compound; symmetry; case; theory; atomization energy per atom [eV/atom]
3R-ZrCl2; R3m; on the r2SCAN+rVV10 structure; AFQMC; 4.91